First-principles data

Compound	Symmetry	Theory	Remark	Result	experimental value
NiSi₃P₄	I-42m	PBE	-	computed energy band gap 0.33 eV	-
ordered VI₀.₅Br₂.₅	Cm	r2SCAN+U	-	cell volume per atom 30.9 Å3/atom	-
VCuRb₂S₄	Fddd	r2SCAN+rVV10	the crystal is unstable	energy change ΔE on losing sulfur as a solid 1.21 eV per S atom	-
SrPd2AuSb	P4/nmm	r2SCAN	-	cell volume per atom 22.4 Å3/atom	-
GdRbF₄	P4/mmm	HSE06	-	computed energy band gap 8.18 eV	-
Au₃RbCs₂As₂	R-3m	r2SCAN	-	ρ 6.80 g/cm3; energy of cohesion 2.84 eV atom⁻¹	-
Zn₅Ce	P6/mmm	r2SCAN	-	ρ 7.41 g/cm3; formation energy ΔE_cp relative to the most competing phases -7 meV/atom; energy of cohesion 2.21 eV atom⁻¹; density of states at the Fermi level 0.40 per eV per atom	-
LiBO2	C222	r2SCAN	-	E_f -2.48 eV atom⁻¹	LiBO2 (P21/c): formation enthalpy = -1032.2 kJ/mol, or -2.6745 eV/atom (298.15 K)
BaBi3	Pm-3m	the RPA on formation and cohesion (on PBEsol's orbitals)	-	RPA cohesive energy 2.88 eV atom⁻¹; formation energy in the random phase approximation -0.55 eV atom⁻¹	-
LaCdAsO	P4/nmm	PBE	-	ρ 6.74 g/cm3; formation energy ΔE_cp relative to the most competing phases -59 meV/atom; energy of cohesion 4.57 eV atom⁻¹	-
Mg₄Rb₃Sb₅O₁₈	P321	r2SCAN+rVV10	-	ρ 4.22 g/cm3; formation energy ΔE_cp relative to the most competing phases 56 meV/atom; energy of cohesion 4.56 eV atom⁻¹	-
Nb₂ThMnO₈	C2	r2SCAN+U	-	ρ 6.63 g/cm3; formation energy ΔE_cp relative to the most competing phases 45 meV/atom	-